{"compound": "Fr2NaRhF6", "space_group": "Fm-3m", "method": "r²SCAN", "average net Bader charge per Fr atom [e]": 0.94, "average net Bader charge per Na atom [e]": 0.92, "average net Bader charge per Rh atom [e]": 1.64, "average net Bader charge per F atom [e]": -0.74}
{"compound": "Sr3CaSn4O12", "space_group": "Pm, #6", "method": "r²SCAN", "enthalpy of formation [eV per atom]": -2.48}
{"compound": "Sr2Rh6P5", "space_group": "I4/mmm, #139", "method": "r²SCAN", "Im ε_inter at ħω = 0.5 eV": 52, "Im ε_inter at ħω = 0.75 eV": 22, "Im ε_inter at ħω = 1 eV": 20, "Im ε_inter at ħω = 1.25 eV": 21, "Im ε_inter at ħω = 1.5 eV": 23, "Im ε_inter at ħω = 2 eV": 14}
{"compound": "HfGeSe6", "space_group": "C2/m, #12", "method": "r2SCAN+rVV10", "distance to the convex hull [meV/atom]": 105, "E_coh [eV per atom]": 3.96, "mass density [g/cm^3]": 6.08, "formation energy per atom including spin-orbit coupling [eV per atom]": -0.592}